Computed values

Q: What does r2SCAN+U give for InCrF6 [#148]?
A: The √⟨u²⟩ per Cartesian component for In at 0 K is 0.035 angstrom, the √⟨u²⟩ per Cartesian component for Cr at 0 K is 0.039 angstrom and the √⟨u²⟩ per Cartesian component for F at 0 K is 0.063 angstrom.

Q: What does DFT-r2SCAN give for Hf2N2S [#164]?
A: The √⟨u²⟩ per Cartesian component for Hf at 0 K is 0.027 angstrom, the √⟨u²⟩ per Cartesian component for N at 0 K is 0.049 angstrom and the √⟨u²⟩ per Cartesian component for S at 0 K is 0.049 angstrom.

Q: What does DFT-r2SCAN give for ZnWN2 [#186]?
A: The √⟨u²⟩ per Cartesian component for Zn at 0 K is 0.042 angstrom, the √⟨u²⟩ per Cartesian component for W at 0 K is 0.023 angstrom and the √⟨u²⟩ per Cartesian component for N at 0 K is 0.047 angstrom.

Q: What does DFT-r2SCAN give for Ti3TaC4 [#221]?
A: The √⟨u²⟩ per Cartesian component for Ti at 0 K is 0.036 angstrom, the √⟨u²⟩ per Cartesian component for Ta at 0 K is 0.025 angstrom and the √⟨u²⟩ per Cartesian component for C at 0 K is 0.050 angstrom.

Task: estimate the r2SCAN+rVV10 result for K3SbSe4 (potassium tetraselenoantimonate) [#161].
Answer: √⟨u²⟩ per Cartesian component for K at 0 K 0.072 angstrom, √⟨u²⟩ per Cartesian component for Sb at 0 K 0.041 angstrom and √⟨u²⟩ per Cartesian component for Se at 0 K 0.053 angstrom

Task: estimate the DFT-r2SCAN result for AgVOF4 [#14].
Answer: √⟨u²⟩ per Cartesian component for Ag at 0 K 0.052 angstrom, √⟨u²⟩ per Cartesian component for V at 0 K 0.046 angstrom, √⟨u²⟩ per Cartesian component for O at 0 K 0.073 angstrom and √⟨u²⟩ per Cartesian component for F at 0 K 0.071 angstrom

Task: estimate the r2SCAN+rVV10 result for CuAlBr4 (cuprous aluminum tetrabromide) [#112].
Answer: √⟨u²⟩ per Cartesian component for Cu at 0 K 0.061 angstrom, √⟨u²⟩ per Cartesian component for Al at 0 K 0.055 angstrom and √⟨u²⟩ per Cartesian component for Br at 0 K 0.054 angstrom

Q: What does DFT-r2SCAN give for CoNi7 [#187]?
A: The √⟨u²⟩ per Cartesian component for Co at 0 K is 0.040 angstrom and the √⟨u²⟩ per Cartesian component for Ni at 0 K is 0.041 angstrom.

Q: What does r2SCAN+U give for Ca2FeAlO5 [Ima2]?
A: The √⟨u²⟩ per Cartesian component for Ca at 0 K is 0.049 angstrom, the √⟨u²⟩ per Cartesian component for Fe at 0 K is 0.040 angstrom, the √⟨u²⟩ per Cartesian component for Al at 0 K is 0.043 angstrom and the √⟨u²⟩ per Cartesian component for O at 0 K is 0.058 angstrom.

Task: estimate the r2SCAN+rVV10 result for Sr2AuAs [#225].
Answer: √⟨u²⟩ per Cartesian component for Sr at 0 K 0.045 angstrom, √⟨u²⟩ per Cartesian component for Au at 0 K 0.044 angstrom and √⟨u²⟩ per Cartesian component for As at 0 K 0.046 angstrom

Task: estimate the r2SCAN+U result for CaMoSbO6 [#15].
Answer: √⟨u²⟩ per Cartesian component for Ca at 0 K 0.051 angstrom, √⟨u²⟩ per Cartesian component for Mo at 0 K 0.035 angstrom, √⟨u²⟩ per Cartesian component for Sb at 0 K 0.033 angstrom and √⟨u²⟩ per Cartesian component for O at 0 K 0.057 angstrom

Task: estimate the r2SCAN+U result for calcite-type vanadium(III) borate [#167].
Answer: √⟨u²⟩ per Cartesian component for V at 0 K 0.036 angstrom, √⟨u²⟩ per Cartesian component for B at 0 K 0.050 angstrom and √⟨u²⟩ per Cartesian component for O at 0 K 0.051 angstrom

Task: estimate the r2SCAN+U result for Sc3VO6 [#148].
Answer: √⟨u²⟩ per Cartesian component for Sc at 0 K 0.040 angstrom, √⟨u²⟩ per Cartesian component for V at 0 K 0.037 angstrom and √⟨u²⟩ per Cartesian component for O at 0 K 0.055 angstrom

Task: estimate the DFT-r2SCAN result for alpha-Ti2Se.
Answer: √⟨u²⟩ per Cartesian component for Ti at 0 K 0.042 angstrom and √⟨u²⟩ per Cartesian component for Se at 0 K 0.036 angstrom

Task: estimate the DFT-r2SCAN result for BiO2 [C2/c].
Answer: √⟨u²⟩ per Cartesian component for Bi at 0 K 0.030 angstrom and √⟨u²⟩ per Cartesian component for O at 0 K 0.060 angstrom

Q: What does DFT-r2SCAN give for Ni3PtSi4 [#11]?
A: The √⟨u²⟩ per Cartesian component for Ni at 0 K is 0.040 angstrom, the √⟨u²⟩ per Cartesian component for Pt at 0 K is 0.029 angstrom and the √⟨u²⟩ per Cartesian component for Si at 0 K is 0.047 angstrom.

Q: What does DFT-r2SCAN give for Mg7Si8O22(O2) [#12]?
A: The √⟨u²⟩ per Cartesian component for Mg at 0 K is 0.051 angstrom, the √⟨u²⟩ per Cartesian component for Si at 0 K is 0.040 angstrom and the √⟨u²⟩ per Cartesian component for O at 0 K is 0.056 angstrom.

Task: estimate the DFT-r2SCAN result for AgCoCr4Se8 [#216].
Answer: √⟨u²⟩ per Cartesian component for Ag at 0 K 0.043 angstrom, √⟨u²⟩ per Cartesian component for Co at 0 K 0.045 angstrom, √⟨u²⟩ per Cartesian component for Cr at 0 K 0.044 angstrom and √⟨u²⟩ per Cartesian component for Se at 0 K 0.041 angstrom

Q: What does DFT-r2SCAN give for Nb5Si3 (pentaniobium trisilicide) [#140]?
A: The √⟨u²⟩ per Cartesian component for Nb at 0 K is 0.032 angstrom and the √⟨u²⟩ per Cartesian component for Si at 0 K is 0.043 angstrom.

Task: estimate the DFT-r2SCAN result for SrScAsH2 [#63].
Answer: √⟨u²⟩ per Cartesian component for Sr at 0 K 0.042 angstrom, √⟨u²⟩ per Cartesian component for Sc at 0 K 0.045 angstrom, √⟨u²⟩ per Cartesian component for As at 0 K 0.041 angstrom and √⟨u²⟩ per Cartesian component for H at 0 K 0.140 angstrom

Q: What does DFT-r2SCAN give for LaOTeSe2 [#129]?
A: The √⟨u²⟩ per Cartesian component for La at 0 K is 0.035 angstrom, the √⟨u²⟩ per Cartesian component for O at 0 K is 0.058 angstrom, the √⟨u²⟩ per Cartesian component for Te at 0 K is 0.039 angstrom and the √⟨u²⟩ per Cartesian component for Se at 0 K is 0.047 angstrom.

Q: What does DFT-r2SCAN give for Ni3Ga7 [Im-3m]?
A: The √⟨u²⟩ per Cartesian component for Ni at 0 K is 0.041 angstrom and the √⟨u²⟩ per Cartesian component for Ga at 0 K is 0.046 angstrom.

Q: What does r2SCAN+rVV10 give for Zn2P2S6 (zinc hexathiohypodiphosphate) [#148]?
A: The √⟨u²⟩ per Cartesian component for Zn at 0 K is 0.056 angstrom, the √⟨u²⟩ per Cartesian component for P at 0 K is 0.046 angstrom and the √⟨u²⟩ per Cartesian component for S at 0 K is 0.054 angstrom.

Task: estimate the DFT-r2SCAN result for Li2SnTeO6 [Pnn2].
Answer: √⟨u²⟩ per Cartesian component for Li at 0 K 0.093 angstrom, √⟨u²⟩ per Cartesian component for Sn at 0 K 0.031 angstrom, √⟨u²⟩ per Cartesian component for Te at 0 K 0.028 angstrom and √⟨u²⟩ per Cartesian component for O at 0 K 0.055 angstrom